Simulation summary

[PBEsol] Si2GeC (space group P-4m2): mass density = 3.889 g/cm^3, average nearest-neighbor distance = 2.066 Å, C–neighbour distance averaged over the 4 closest atoms = 1.981 Å, Ge–neighbour distance averaged over the 4 closest atoms = 2.320 Å
[PBEsol] ZnMgCd4Se2Te4 (space group P3m1): mass density = 5.477 g/cm^3, average nearest-neighbor distance = 2.670 Å, lattice constant a = 4.421 Å, unit-cell edge length c = 21.63 Å, Zn–neighbour distance averaged over the 4 closest atoms = 2.660 Å, Mg–neighbour distance averaged over the 4 closest atoms = 2.623 Å
[PBE] AlCo8Nb3 (space group C2/m): mass density = 8.745 g/cm^3, average nearest-neighbor distance = 2.481 Å, lattice constant a = 8.817 Å, length of lattice vector b = 5.333 Å, unit-cell edge length c = 6.801 Å, β angle of the conventional unit cell = 112.7 degrees
[PBEsol] PtSn3Se4S4 (space group C2/m): mass density = 5.693 g/cm^3, average nearest-neighbor distance = 2.509 Å, lattice constant a = 12.62 Å, length of lattice vector b = 7.642 Å, unit-cell edge length c = 7.302 Å, β angle of the conventional unit cell = 124.4 degrees
[PBE] Sn2V5Nb (space group P-4m2): mass density = 7.634 g/cm^3, average nearest-neighbor distance = 2.522 Å, lattice constant a = 5.064 Å, unit-cell edge length c = 4.961 Å, V–neighbour distance averaged over the 14 closest atoms = 2.921 Å, Nb–neighbour distance averaged over the 14 closest atoms = 2.938 Å
[r2SCAN] V2TiHfO8 (space group P1): mass density = 6.016 g/cm^3, average nearest-neighbor distance = 1.861 Å, lattice constant a = 4.610 Å, length of lattice vector b = 4.949 Å, unit-cell edge length c = 5.520 Å, Hf–neighbour distance averaged over the 7 closest atoms = 2.218 Å
[LDA] BiNaSeS (space group I4_1md): mass density = 6.023 g/cm^3, average nearest-neighbor distance = 2.805 Å, lattice constant a = 5.699 Å, unit-cell edge length c = 11.65 Å, S–neighbour distance averaged over the 6 closest atoms = 2.845 Å, Se–neighbour distance averaged over the 6 closest atoms = 2.898 Å
[PBE] Pb3Ca2Sb3 (space group P-4m2): mass density = 7.540 g/cm^3, average nearest-neighbor distance = 3.428 Å, lattice constant a = 4.846 Å, unit-cell edge length c = 10.01 Å, Sb–neighbour distance averaged over the 12 closest atoms = 3.466 Å
[PBE] Sc3Ga2N5 (space group C2/m): mass density = 5.246 g/cm^3, average nearest-neighbor distance = 2.174 Å, lattice constant a = 10.41 Å, length of lattice vector b = 3.142 Å, unit-cell edge length c = 7.629 Å, β angle of the conventional unit cell = 119.1 degrees
[PBEsol] TiGe2O6 (space group C2): mass density = 3.499 g/cm^3, lattice constant a = 9.531 Å, length of lattice vector b = 4.983 Å, unit-cell edge length c = 5.780 Å, β angle of the conventional unit cell = 91.51 degrees, Ti–neighbour distance averaged over the 4 closest atoms = 1.809 Å
[PBE] In2ScAlN4 (space group P2/m): mass density = 6.421 g/cm^3, average nearest-neighbor distance = 2.206 Å, lattice constant a = 5.528 Å, length of lattice vector b = 3.204 Å, unit-cell edge length c = 5.536 Å, β angle of the conventional unit cell = 109.4 degrees
[r2SCAN] ZrGeHf4O12 (space group I222): mass density = 4.346 g/cm^3, average nearest-neighbor distance = 1.881 Å, lattice constant a = 6.005 Å, length of lattice vector b = 10.38 Å, unit-cell edge length c = 13.12 Å, Ge–neighbour distance averaged over the 4 closest atoms = 1.741 Å
[PBE] SnGe3 (space group P-4m2): mass density = 5.188 g/cm^3, average nearest-neighbor distance = 2.567 Å, Ge–neighbour distance averaged over the 4 closest atoms = 2.577 Å, Sn–neighbour distance averaged over the 4 closest atoms = 2.658 Å
[r2SCAN] PtCs2ClF5 (space group I4mm): mass density = 4.946 g/cm^3, average nearest-neighbor distance = 2.276 Å, lattice constant a = 6.839 Å, unit-cell edge length c = 8.489 Å, average distance between each F atom and its closest neighbour = 1.955 Å, average distance between each Cl atom and its closest neighbour = 2.292 Å
[PBEsol] GaAlIn2Sb4 (space group Pm): mass density = 5.329 g/cm^3, average nearest-neighbor distance = 2.695 Å, lattice constant a = 7.340 Å, length of lattice vector b = 4.459 Å, unit-cell edge length c = 7.745 Å, β angle of the conventional unit cell = 90.06 degrees
[PBE] Sn3GaIn2 (space group I-4m2): mass density = 6.738 g/cm^3, average nearest-neighbor distance = 2.997 Å, lattice constant a = 5.816 Å, unit-cell edge length c = 9.554 Å, Ga–neighbour distance averaged over the 6 closest atoms = 3.037 Å, In–neighbour distance averaged over the 6 closest atoms = 3.090 Å
[PBE] SnSi7 (space group P-43m): mass density = 2.956 g/cm^3, average nearest-neighbor distance = 2.415 Å, lattice constant a = 5.616 Å, Si–neighbour distance averaged over the 4 closest atoms = 2.418 Å, Sn–neighbour distance averaged over the 4 closest atoms = 2.547 Å
[r2SCAN] Sn2PbGeSi4O16 (space group Cm): mass density = 6.286 g/cm^3, average nearest-neighbor distance = 1.833 Å, lattice constant a = 8.772 Å, length of lattice vector b = 5.882 Å, unit-cell edge length c = 10.05 Å, β angle of the conventional unit cell = 115.6 degrees
[PBEsol] Zn6Eu3AsP5 (space group P31m): mass density = 6.240 g/cm^3, average nearest-neighbor distance = 2.519 Å, lattice constant a = 7.003 Å, unit-cell edge length c = 6.755 Å, P–neighbour distance averaged over the 4 closest atoms = 2.436 Å, As–neighbour distance averaged over the 4 closest atoms = 2.512 Å
[LDA] SnHf2GeO8 (space group Pm): mass density = 8.668 g/cm^3, average nearest-neighbor distance = 1.944 Å, lattice constant a = 5.836 Å, length of lattice vector b = 3.452 Å, unit-cell edge length c = 6.985 Å, β angle of the conventional unit cell = 113.0 degrees
[PBEsol] Hg7RbK (space group P3m1): mass density = 9.966 g/cm^3, average nearest-neighbor distance = 3.124 Å, unit-cell edge length c = 6.435 Å, Rb–neighbour distance averaged over the 18 closest atoms = 3.824 Å, K–neighbour distance averaged over the 18 closest atoms = 3.818 Å
[PBEsol] Ta6C2N (space group P312): mass density = 15.46 g/cm^3, average nearest-neighbor distance = 2.156 Å, lattice constant a = 5.331 Å, unit-cell edge length c = 4.903 Å, N–neighbour distance averaged over the 6 closest atoms = 2.153 Å, C–neighbour distance averaged over the 6 closest atoms = 2.164 Å
[PBE] GaAlSb2 (space group P3m1): mass density = 4.709 g/cm^3, average nearest-neighbor distance = 2.688 Å, Al–neighbour distance averaged over the 4 closest atoms = 2.690 Å, Ga–neighbour distance averaged over the 4 closest atoms = 2.692 Å
[PBEsol] Sn3Ag5Pd2Co2 (space group P3m1): mass density = 10.31 g/cm^3, average nearest-neighbor distance = 2.621 Å, lattice constant a = 4.523 Å, unit-cell edge length c = 11.14 Å, Co–neighbour distance averaged over the 8 closest atoms = 2.708 Å, Pd–neighbour distance averaged over the 8 closest atoms = 2.765 Å
[PBE] Cd3ZnLi4P4 (space group P-43m): mass density = 4.184 g/cm^3, average nearest-neighbor distance = 2.580 Å, lattice constant a = 6.037 Å, Zn–neighbour distance averaged over the 4 closest atoms = 2.510 Å, Cd–neighbour distance averaged over the 4 closest atoms = 2.650 Å
[PBE] ZnMg3O4 (space group Pm-3m): mass density = 4.306 g/cm^3, average nearest-neighbor distance = 2.136 Å, lattice constant a = 4.273 Å, Zn–neighbour distance averaged over the 6 closest atoms = 2.136 Å, Mg–neighbour distance averaged over the 6 closest atoms = 2.136 Å
[r2SCAN] Ni7Co2Fe2Mn (space group P2/m): mass density = 8.765 g/cm^3, average nearest-neighbor distance = 2.462 Å, lattice constant a = 4.999 Å, length of lattice vector b = 3.519 Å, unit-cell edge length c = 7.850 Å, β angle of the conventional unit cell = 107.5 degrees
[PBEsol] PbZn (space group P4/mmm) (remark: doubtful: the k-mesh, or the interpolation on it, may be too coarse): mass density = 9.957 g/cm^3, average nearest-neighbor distance = 3.095 Å, Pb–neighbour distance averaged over the 12 closest atoms = 3.238 Å, Zn–neighbour distance averaged over the 12 closest atoms = 3.238 Å
[PBE] NbTa2Ge6 (space group C222): mass density = 10.01 g/cm^3, average nearest-neighbor distance = 2.686 Å, lattice constant a = 5.003 Å, length of lattice vector b = 8.664 Å, unit-cell edge length c = 6.816 Å, Ta–neighbour distance averaged over the 10 closest atoms = 2.813 Å
[PBEsol] Ta4CN3 (space group Fmm2): mass density = 14.96 g/cm^3, average nearest-neighbor distance = 2.213 Å, lattice constant a = 5.725 Å, length of lattice vector b = 5.900 Å, unit-cell edge length c = 10.22 Å, C–neighbour distance averaged over the 6 closest atoms = 2.221 Å
[PBE] Y2LuLaO6 (space group P3m1): mass density = 6.877 g/cm^3, average nearest-neighbor distance = 2.305 Å, lattice constant a = 3.718 Å, unit-cell edge length c = 11.86 Å, La–neighbour distance averaged over the 7 closest atoms = 2.486 Å, Lu–neighbour distance averaged over the 7 closest atoms = 2.359 Å
[PBEsol] CuAg2Ir7Co2 (space group Pm): mass density = 17.63 g/cm^3, average nearest-neighbor distance = 2.587 Å, lattice constant a = 6.296 Å, length of lattice vector b = 2.707 Å, unit-cell edge length c = 9.987 Å, β angle of the conventional unit cell = 105.3 degrees